Relaxed structures from a DFT study of the reaction O-Si(SiCl3)Cl2* + Me2NNH2 → O-Si(SiCl3)Cl(NHNMe2)* + HCl (co-reactant's ligand exchange; following O-H* + Si2Cl6 → O-Si(SiCl3)Cl2* + HCl; the grafted Si is bonded to one O of the surface; SiCl3 = trichlorosilyl) on α-cristobalite SiO2(101) with 4.9 single silanols per nm²

They can include metastable forms, forms that only their symmetry keeps from distorting, and reference structures, such as a clean host or a free molecule. Many lattices were held, and may come from another functional. Learned potentials proposed many of the starting structures, and made any amorphous part.

A slab (2 C, 4 Cl, 22 H, 2 N, 64 O and 34 Si atoms), relaxed in r2SCAN+rVV10 with the first 40 atoms held:
128
Lattice="12.8567 0 0 -2.0524 12.6918 0 0 0 25" pbc="T T F"
H 7.08 2.814 6
H 3.353 5.987 6
H -0.375 9.16 6
H 8.755 12.333 6
H 1.73 0.184 6.474
H 10.859 3.357 6.474
H 7.132 6.53 6.474
H 3.405 9.703 6.474
O 5.86 1.102 7.332
O 2.133 4.275 7.332
O 11.262 7.448 7.332
O 7.535 10.621 7.332
Si 6.589 2.542 7.355
Si 2.862 5.715 7.355
Si -0.866 8.888 7.355
Si 8.264 12.061 7.355
Si 2.254 0.294 7.843
O 9.266 0.518 7.774
Si 11.383 3.467 7.843
O 5.539 3.691 7.774
Si 7.656 6.64 7.843
O 1.812 6.864 7.774
Si 3.929 9.813 7.843
O 10.942 10.037 7.774
O 0 2.816 7.898
O 9.129 5.989 7.898
O 5.402 9.162 7.898
O 1.675 12.335 7.898
Si 5.232 0.017 8.345
O 2.383 1.84 8.29
Si 1.505 3.19 8.345
O 11.512 5.013 8.29
Si 10.634 6.363 8.345
O 7.785 8.186 8.29
Si 6.907 9.536 8.345
O 4.058 11.358 8.29
O 7.806 2.577 8.414
O 4.078 5.75 8.414
O 0.351 8.923 8.414
O 9.48 12.096 8.414
Si 9.109 1.722 8.854
O 10.41 2.677 8.864
Si 5.377 4.893 8.853
O 6.68 5.848 8.866
Si 1.647 8.065 8.85
O 2.955 9.016 8.869
Si 10.781 11.239 8.852
O -0.773 12.194 8.866
O 5.244 0.645 9.831
O 1.544 3.84 9.819
O 10.659 7.012 9.821
O 6.923 10.14 9.841
O 1.409 7.486 10.339
O 10.582 10.67 10.349
O 8.945 1.161 10.361
O 5.175 4.321 10.351
O 0.113 2.144 11.214
O 9.189 5.354 11.217
Si 4.597 0.386 11.284
Si 0.875 3.573 11.255
Si 9.995 6.759 11.265
O 5.466 8.531 11.34
Si 6.287 9.927 11.308
O 1.783 11.65 11.278
O 3.57 1.584 11.632
O -0.164 4.76 11.59
O 8.983 7.965 11.621
O 5.291 11.167 11.604
Si 9.436 1.397 11.889
Si 5.665 4.514 11.884
Si 1.92 7.648 11.864
Si 11.092 10.869 11.874
O 3.388 6.994 12.015
O 7.142 3.904 12.094
O -0.299 10.229 12.072
O 10.9 0.773 12.152
O 9.548 2.964 12.26
O 5.768 6.073 12.298
O 2.069 9.204 12.281
O -1.632 12.431 12.265
O 5.772 0.423 12.394
Si 12.457 1.124 12.373
O 2.033 3.597 12.385
Si 8.675 4.319 12.36
O 11.159 6.752 12.387
Si 4.9 7.434 12.384
O 7.464 9.943 12.413
Si 1.241 10.588 12.384
Si -0.391 5.873 12.749
Si 5.071 12.3 12.733
O 8.372 0.627 12.832
Si 3.347 2.732 12.757
O 4.629 3.714 12.837
O 0.889 6.864 12.835
Si 8.792 9.089 12.775
O 10.047 10.106 12.838
O -0.15 1.825 13.825
O 8.843 5.038 13.814
O 5.031 8.123 13.851
O 1.41 11.245 13.864
H 0.76 1.78 14.157
O 2.974 2.062 14.194
H 9.707 4.944 14.238
O -0.725 5.14 14.161
H 8.539 7.428 14.246
O 8.618 8.391 14.232
O 4.858 11.581 14.166
H -0.404 4.237 14.279
H 2.174 10.977 14.388
H 3.508 1.323 14.504
H 4.776 7.612 14.623
H 9.176 12.08 15.086
H 7.27 9.824 15.287
Cl 9.828 1.909 15.641
N 7.05 10.756 15.637
Si 5.591 11.598 15.62
Cl 6.553 2.22 15.66
H 9.726 10.503 15.717
C 9.273 11.47 15.985
Si 8.113 1.058 16.362
N 7.957 11.298 16.592
H 9.923 11.987 16.694
Cl 4.104 10.845 16.858
H 8.401 9.457 17.565
C 8.021 10.468 17.789
H 7.025 10.386 18.229
Cl 8.12 1.201 18.397
H 8.687 10.942 18.513

A slab (2 C, 4 Cl, 22 H, 2 N, 64 O and 34 Si atoms), relaxed in r2SCAN+rVV10 with the first 40 atoms held:
128
Lattice="12.8567 0 0 -2.0524 12.6918 0 0 0 25" pbc="T T F"
H 7.08 2.814 6
H 3.353 5.987 6
H -0.375 9.16 6
H 8.755 12.333 6
H 1.73 0.184 6.474
H 10.859 3.357 6.474
H 7.132 6.53 6.474
H 3.405 9.703 6.474
O 5.86 1.102 7.332
O 2.133 4.275 7.332
O 11.262 7.448 7.332
O 7.535 10.621 7.332
Si 6.589 2.542 7.355
Si 2.862 5.715 7.355
Si -0.866 8.888 7.355
Si 8.264 12.061 7.355
Si 2.254 0.294 7.843
O 9.266 0.518 7.774
Si 11.383 3.467 7.843
O 5.539 3.691 7.774
Si 7.656 6.64 7.843
O 1.812 6.864 7.774
Si 3.929 9.813 7.843
O 10.942 10.037 7.774
O 0 2.816 7.898
O 9.129 5.989 7.898
O 5.402 9.162 7.898
O 1.675 12.335 7.898
Si 5.232 0.017 8.345
O 2.383 1.84 8.29
Si 1.505 3.19 8.345
O 11.512 5.013 8.29
Si 10.634 6.363 8.345
O 7.785 8.186 8.29
Si 6.907 9.536 8.345
O 4.058 11.358 8.29
O 7.806 2.577 8.414
O 4.078 5.75 8.414
O 0.351 8.923 8.414
O 9.48 12.096 8.414
Si 10.78 11.239 8.849
Si 9.109 1.723 8.852
O 10.41 2.678 8.864
Si 5.377 4.893 8.858
O 6.68 5.849 8.865
Si 1.645 8.065 8.852
O 2.956 9.014 8.869
O -0.772 12.193 8.867
O 5.257 0.643 9.832
O 1.541 3.84 9.819
O 10.667 7.018 9.816
O 6.931 10.109 9.854
O 1.383 7.504 10.342
O 10.567 10.671 10.344
O 8.945 1.169 10.361
O 5.193 4.326 10.362
O 0.117 2.148 11.223
O 9.184 5.366 11.21
Si 4.606 0.39 11.283
Si 0.879 3.578 11.261
Si 9.991 6.769 11.252
Si 6.291 9.935 11.322
O 1.79 11.654 11.276
O 5.468 8.553 11.441
O 3.579 1.589 11.62
O -0.163 4.763 11.6
O 8.981 7.984 11.589
O 5.324 11.207 11.569
Si 9.442 1.412 11.886
Si 5.665 4.534 11.901
Si 1.915 7.652 11.864
Si 11.097 10.869 11.861
O 3.377 6.988 11.958
O -0.295 10.222 12.029
O 10.901 0.779 12.147
O 7.145 3.93 12.134
O 9.554 2.978 12.26
O 5.762 6.093 12.309
O 2.064 9.205 12.302
O -1.629 12.43 12.256
O 5.778 0.429 12.402
Si 12.459 1.122 12.374
O 2.039 3.6 12.388
Si 8.684 4.336 12.366
O 11.149 6.765 12.38
Si 4.855 7.43 12.448
O 7.472 9.97 12.438
Si 1.238 10.591 12.374
Si -0.399 5.887 12.745
Si 5.088 12.318 12.716
O 8.376 0.655 12.837
Si 3.353 2.728 12.753
O 4.632 3.712 12.842
O 0.881 6.871 12.838
Si 8.804 9.095 12.752
O 10.062 10.102 12.837
O -0.155 1.81 13.834
O 8.897 5.056 13.817
O 1.391 11.298 13.832
O 4.727 7.933 13.967
O 4.915 11.537 14.115
H 0.759 1.78 14.158
O 2.985 2.021 14.175
H 9.8 5.019 14.168
O -0.769 5.163 14.157
H 8.594 7.406 14.209
O 8.597 8.373 14.197
H -0.415 4.279 14.309
H 3.413 1.181 14.378
H 5.333 8.506 14.473
H 1.922 10.864 14.51
H 7.045 9.624 15.044
Si 5.248 11.164 15.646
N 6.239 9.772 15.654
Cl 10.012 0.787 15.925
Cl 6.914 1.962 15.97
H 6.82 7.321 16.546
Cl 3.458 10.697 16.549
Si 8.116 0.434 16.612
H 8.575 9.131 16.805
H 5.126 7.778 16.868
N 6.468 9.371 17.017
C 6.16 7.954 17.164
H 8.021 10.747 17.312
C 7.837 9.676 17.414
H 6.283 7.675 18.212
H 7.966 9.402 18.463
Cl 8.151 0.416 18.648

A slab (2 C, 4 Cl, 22 H, 2 N, 64 O and 34 Si atoms), relaxed in r2SCAN+rVV10 with the first 40 atoms held:
128
Lattice="12.8567 0 0 -2.0524 12.6918 0 0 0 25" pbc="T T F"
H 7.08 2.814 6
H 3.353 5.987 6
H -0.375 9.16 6
H 8.755 12.333 6
H 1.73 0.184 6.474
H 10.859 3.357 6.474
H 7.132 6.53 6.474
H 3.405 9.703 6.474
O 5.86 1.102 7.332
O 2.133 4.275 7.332
O 11.262 7.448 7.332
O 7.535 10.621 7.332
Si 6.589 2.542 7.355
Si 2.862 5.715 7.355
Si -0.866 8.888 7.355
Si 8.264 12.061 7.355
Si 2.254 0.294 7.843
O 9.266 0.518 7.774
Si 11.383 3.467 7.843
O 5.539 3.691 7.774
Si 7.656 6.64 7.843
O 1.812 6.864 7.774
Si 3.929 9.813 7.843
O 10.942 10.037 7.774
O 0 2.816 7.898
O 9.129 5.989 7.898
O 5.402 9.162 7.898
O 1.675 12.335 7.898
Si 5.232 0.017 8.345
O 2.383 1.84 8.29
Si 1.505 3.19 8.345
O 11.512 5.013 8.29
Si 10.634 6.363 8.345
O 7.785 8.186 8.29
Si 6.907 9.536 8.345
O 4.058 11.358 8.29
O 7.806 2.577 8.414
O 4.078 5.75 8.414
O 0.351 8.923 8.414
O 9.48 12.096 8.414
Si 9.107 1.722 8.85
O 10.409 2.677 8.867
Si 5.373 4.89 8.851
O 6.68 5.842 8.868
Si 1.654 8.069 8.856
O 2.958 9.021 8.865
Si 10.779 11.239 8.854
O -0.773 12.192 8.866
O 5.274 0.663 9.818
O 1.526 3.837 9.823
O 10.667 6.967 9.842
O 6.931 10.153 9.836
O 5.126 4.299 10.333
O 8.923 1.16 10.354
O 1.472 7.535 10.371
O 10.568 10.679 10.355
Si 4.584 0.393 11.244
O 0.069 2.177 11.235
O 1.747 11.67 11.194
Si 0.862 3.592 11.268
O 9.153 5.382 11.311
Si 10.01 6.758 11.298
O 5.517 8.49 11.311
Si 6.285 9.914 11.292
O 3.559 1.596 11.563
O -0.142 4.806 11.616
O 9.03 8.005 11.6
O 5.26 11.13 11.594
Si 9.403 1.383 11.884
Si 5.63 4.475 11.86
Si 1.946 7.742 11.909
Si 11.072 10.887 11.882
O 7.102 3.828 12.015
O 10.866 0.761 12.14
O 3.409 7.106 12.146
O -0.315 10.257 12.077
O 9.502 2.943 12.291
O 5.766 6.033 12.255
O 2.064 9.301 12.335
O -1.659 12.454 12.264
O 5.743 0.401 12.374
Si 12.414 1.139 12.377
O 2.027 3.582 12.391
Si 8.609 4.289 12.368
O 11.158 6.737 12.435
Si 4.965 7.428 12.415
O 7.452 9.962 12.412
Si 1.217 10.679 12.372
Si 3.33 2.691 12.736
Si 5.038 12.276 12.707
O 8.34 0.599 12.821
O 4.604 3.686 12.836
Si -0.342 5.915 12.789
O 0.881 6.972 12.845
Si 8.779 9.104 12.764
O 10.036 10.119 12.861
O -0.243 1.832 13.84
O 8.737 4.992 13.834
O 1.381 11.479 13.773
O 5.153 8.029 13.912
H 3.234 0.97 14.145
O 2.997 1.911 14.128
O 4.834 11.551 14.141
H 0.67 1.871 14.163
O -0.454 5.21 14.24
H 6.057 8.19 14.216
O 8.457 8.351 14.171
H -0.645 4.266 14.259
H 8.828 7.468 14.291
H 2.013 11.182 14.492
H 8.652 4.418 14.602
H 3.13 8.777 15.2
Cl 6.231 2.352 15.395
H 1.383 9.04 15.452
Si 5.188 11.609 15.708
Cl 9.465 1.867 15.821
C 2.38 9.191 15.874
N 2.62 10.632 16.028
Cl 6.921 10.64 16.195
Si 7.608 1.149 16.317
N 3.926 10.837 16.544
H 0.637 11.103 16.498
H 2.436 8.674 16.844
C 1.634 11.251 16.917
H 1.842 12.319 16.989
H 4.071 10.425 17.463
H 1.67 10.808 17.924
Cl 7.385 1.335 18.345

A slab (2 C, 4 Cl, 22 H, 2 N, 64 O and 34 Si atoms), relaxed in r2SCAN+rVV10 with the first 40 atoms held:
128
Lattice="12.8567 0 0 -2.0524 12.6918 0 0 0 25" pbc="T T F"
H 7.08 2.814 6
H 3.353 5.987 6
H -0.375 9.16 6
H 8.755 12.333 6
H 1.73 0.184 6.474
H 10.859 3.357 6.474
H 7.132 6.53 6.474
H 3.405 9.703 6.474
O 5.86 1.102 7.332
O 2.133 4.275 7.332
O 11.262 7.448 7.332
O 7.535 10.621 7.332
Si 6.589 2.542 7.355
Si 2.862 5.715 7.355
Si -0.866 8.888 7.355
Si 8.264 12.061 7.355
Si 2.254 0.294 7.843
O 9.266 0.518 7.774
Si 11.383 3.467 7.843
O 5.539 3.691 7.774
Si 7.656 6.64 7.843
O 1.812 6.864 7.774
Si 3.929 9.813 7.843
O 10.942 10.037 7.774
O 0 2.816 7.898
O 9.129 5.989 7.898
O 5.402 9.162 7.898
O 1.675 12.335 7.898
Si 5.232 0.017 8.345
O 2.383 1.84 8.29
Si 1.505 3.19 8.345
O 11.512 5.013 8.29
Si 10.634 6.363 8.345
O 7.785 8.186 8.29
Si 6.907 9.536 8.345
O 4.058 11.358 8.29
O 7.806 2.577 8.414
O 4.078 5.75 8.414
O 0.351 8.923 8.414
O 9.48 12.096 8.414
Si 9.11 1.722 8.851
O 10.409 2.679 8.865
Si 5.378 4.891 8.853
O 6.679 5.849 8.866
Si 1.65 8.066 8.853
O 2.955 9.019 8.868
Si 10.777 11.238 8.853
O -0.773 12.19 8.867
O 5.234 0.635 9.84
O 1.531 3.848 9.814
O 10.667 7.016 9.818
O 6.923 10.164 9.83
O 5.197 4.302 10.348
O 10.549 10.668 10.347
O 8.942 1.159 10.355
O 1.45 7.49 10.351
O 0.126 2.148 11.23
O 9.183 5.365 11.209
Si 4.585 0.408 11.301
Si 0.869 3.587 11.254
Si 9.983 6.773 11.252
O 5.446 8.558 11.3
Si 6.263 9.958 11.284
O 1.734 11.693 11.306
O 3.587 1.632 11.646
O -0.178 4.773 11.588
O 8.969 7.983 11.584
O 5.279 11.201 11.592
Si 9.437 1.4 11.88
Si 5.679 4.531 11.879
Si 1.922 7.682 11.887
Si 11.059 10.851 11.874
O -0.331 10.206 12.04
O 10.9 0.779 12.143
O 7.15 3.921 12.139
O 3.394 7.062 12.123
O 9.557 2.969 12.242
O 5.797 6.106 12.217
O 2.046 9.241 12.296
O -1.655 12.413 12.269
O 5.764 0.437 12.413
Si 12.457 1.12 12.379
O 2.037 3.648 12.368
Si 8.693 4.327 12.361
O 11.138 6.77 12.387
Si 4.935 7.459 12.38
O 7.43 9.966 12.402
Si 1.191 10.616 12.399
Si -0.403 5.895 12.737
Si 5.072 12.323 12.74
O 8.37 0.649 12.831
Si 3.347 2.784 12.763
O 4.632 3.764 12.846
O 0.873 6.887 12.833
Si 8.742 9.087 12.752
O 10.02 10.075 12.844
O -0.152 1.819 13.831
O 8.92 5.03 13.817
O 5.091 8.054 13.889
O 1.347 11.256 13.874
H 0.762 1.792 14.155
O 2.926 2.145 14.197
H 9.828 4.989 14.155
O -0.751 5.169 14.155
H 5.992 8.208 14.209
O 8.398 8.337 14.155
O 4.918 11.571 14.154
H -0.397 4.281 14.294
H 8.696 7.423 14.252
H 1.954 10.789 14.497
H 3.463 1.462 14.614
H 3.457 9.133 14.886
N 3.278 9.929 15.508
Si 4.505 11.128 15.642
Cl 6.312 1.939 15.784
H 1.073 8.557 16.07
H 3.229 7.468 16.535
H 0.888 10.289 16.461
Cl 6.221 10.504 16.579
Si 5.727 0.271 16.824
C 1.364 9.36 16.769
N 2.811 9.535 16.813
Cl 3.677 0.313 16.885
C 3.463 8.296 17.227
H 4.543 8.433 17.259
H 1.013 9.099 17.77
H 3.11 8.03 18.225
Cl 6.42 0.395 18.73
